Simulation summary

bare GaP(110), etch step *Ga + *PH2 + HCl(g) → *Ga-Cl + PH3(g) (HCl turning PH2 into PH3; once the site has reacted with 2 HCl), 1.25 nm² cell by r2SCAN+rVV10 -> equilibrium length of the newly formed Ga-Cl bond in the optimized product structure 2.13 Å